First-principles data

An O atom (bonded to 1 In and 2 Zn; 3.41 Å from the defect) at an O vacancy holding one H (charge -1; as H on metal; the missing O was bonded to 1 In, 1 Ga and 2 Zn; nearest metals Ga at 1.9 Å, Zn at 2.4 Å, Zn at 2.5 Å, In at 2.9 Å and Ga at 3.4 Å) in amorphous InGaZnO4 (cooled at 270 K/ps) was studied in r2SCAN meta-GGA (remark: not checked against measurements; a learned potential made the glass; it may ionize in a larger cell; metals trap two of the electrons, and in HSE06 such forms are almost never as stable as charge +1; without the cell's charged background, about 0.2 eV higher per unit of positive charge; with the core hole its sign may differ), where its O 1s XPS binding energy shift (initial-state approximation) referenced to the mean of all O sites in the defect-free film equals -0.19 eV and its O 1s binding energy shift without final-state effects, relative to the same atom in the absence of the defect equals 0.00 eV.